Calculated properties

[DFT-r2SCAN] Ti₄CNS₂ in #164 (remark: metallic, and in good metals electrons carry most of the heat): ratio of bulk modulus to shear modulus = 1.43, longitudinal speed of sound = 8.79 km/s, transverse acoustic velocity = 5.29 km/s, mean sound speed = 5.85 km/s, Debye temperature = 755 K, amorphous limit of the lattice thermal conductivity = 2.0 W m-1 K-1
[DFT-r2SCAN] monazite-type strontium selenate: ratio of bulk modulus to shear modulus = 1.99, longitudinal speed of sound = 4.82 km/s, transverse acoustic velocity = 2.64 km/s, mean sound speed = 2.95 km/s, Debye temperature = 359 K, amorphous limit of the lattice thermal conductivity = 0.94 W m-1 K-1
[DFT-r2SCAN] Sc3VNi12 in P4/mmm (remark: metallic, and in good metals electrons carry most of the heat): ratio of bulk modulus to shear modulus = 2.03, longitudinal speed of sound = 6.17 km/s, transverse acoustic velocity = 3.36 km/s, mean sound speed = 3.75 km/s, Debye temperature = 488 K, amorphous limit of the lattice thermal conductivity = 1.4 W m-1 K-1
[r2SCAN+rVV10] Ag₃NbTe₂Se₂ in #35: ratio of bulk modulus to shear modulus = 2.21, longitudinal speed of sound = 2.63 km/s, transverse acoustic velocity = 1.40 km/s, mean sound speed = 1.56 km/s, Debye temperature = 149 K, amorphous limit of the lattice thermal conductivity = 0.31 W m-1 K-1